bare Si(100) p(2×2) surface with tilted dimers, surface Si atom (bonded to 3 Si, and to Cl of the adsorbate; 0.3 Å below the adsorbate-free surface's top heavy atom) beside reacted Si2Cl6 (split into Cl5Si2 (on Si) and Cl (on Si)), coverage 0.85 per nm² | PBEsol ΔSCF on r2SCAN+rVV10 geometries (remark: its lab check passed, but had no case like this; other products may be lower) | BE(Si 2p3/2) relative to E_vac of the surface prior to adsorption (single-line experimental calibration): 105.14 eV | Si 2p3/2 binding energy shift relative to the substrate peak: 0.80 eV
clean NiSi(010) slab (Miller indices referred to the Pnma cell with b shortest), surface Si atom (bonded to 4 Ni and Si, and to Si of the adsorbate; 0.1 Å above the adsorbate-free surface's top heavy atom) beside reacted SiMe2Cl2 (split into C2H6ClSi (on Ni and Si) and Cl (on Si)), coverage 0.89 per nm² | PBEsol ΔSCF on r2SCAN+rVV10 geometries (remark: its lab check passed, but had no case like this; the thin slab distorts; the surface is metastable, as it has a lower form; other products may be lower) | EB(Si 2p3/2) (EF = 0, calibrated to one experimental line): 99.33 eV | Si 2p3/2 binding energy shift relative to the substrate peak: -0.44 eV
SiO₂ (amorphous, 4.1 surface F per nm²) | HSE06 ΔSCF on r2SCAN+rVV10 geometries (remark: its lab check passed, but had no case like this; one small patch, and a learned potential made the glass; the surface is metastable, as it has a lower form) | Si 2p3/2 binding energy (interior line, about 5 Å deep, referenced to the vacuum level, calibrated to one measured line): 109.57 eV | O 1s binding energy (interior line, about 5 Å deep, referenced to the vacuum level, calibrated to one measured line): 538.80 eV
adsorbate-free (111) surface of CoSi₂ with Si/Co/Si as its top three atomic layers, surface Si atom (bonded to 3 Co and 2 Si, and to 2 O of the adsorbate; 0.1 Å above the adsorbate-free surface's top heavy atom) beside intact adsorbed O3, coverage 0.91 per nm² | r2SCAN ΔSCF on r2SCAN+rVV10 geometries (remark: its lab check passed, but had no case like this; at best metastable, as a reacted form is lower) | EB(Si 2p3/2) (EF = 0, calibrated to one experimental line): 100.36 eV | Si 2p3/2 binding energy shift relative to the substrate peak: 0.97 eV | initial-state Si 2p3/2 chemical shift referenced to the substrate signal: 0.78 eV | Si 2p3/2 core-level shift from the substrate line (final-state part only): 0.19 eV